Simulation summary

At the optB88-vdW//rev-vdW-DF2 level, CH3OH* → CH3O* + H* on Rh(211) precovered with 2.8 CH2CHCH2/nm² (1.07 nm² cell) (remark: the same calculation in rev-vdW-DF2 missed its lab check on clean surfaces' barriers; any barrier to entering the layer is left out) shows a transition-state energy referenced to the vapor-phase reactant of 0.04 eV.
According to r2SCAN+rVV10//rev-vdW-DF2, H* release from Mo((CH3)3CN)2(N(CH3)2)2* to form Mo(CH3C(CH2)(CH3)N)((CH3)3CN)(N(CH3)2)2* on Mo(321) bearing a coadsorbed O layer of 7.8 atoms per nm² (1.67 nm² cell) (remark: the same calculation in rev-vdW-DF2 missed its lab check on clean surfaces' barriers; the layer rearranges into a higher form than its reference, and a lower one may exist) has a transition-state energy referenced to the vapor-phase reactant of -2.42 eV and a change in transition-state energy from the clean surface, with both energies relative to the gas of 2.31 eV.